Computed values

orthorhombic Ga$_{3}$InAs$_{4}$ (No. 38) by B3PW91 → calculated E$_{g}$^dir 0.975 eV; vs expt.: In0.25Ga0.75As (alloy, F-43m): band gap 1.18 eV (film, strained on GaAs, optical measurement)
α-boron suboxide, uniaxial strain ε = -4.5% along [0001] by SCAN → calculated E$_{g}$^dir 2.222 eV
CdHgZn6S8 (P3m1), +4.5% shear strain between [11-20] and [1-100] by HSE06@PBE → calculated E$_{g}$^dir 1.757 eV
trigonal Zr$_{2}$SSe$_{3}$ (No. 156) by PBE+D3(BJ) → calculated E$_{g}$^dir 0.886 eV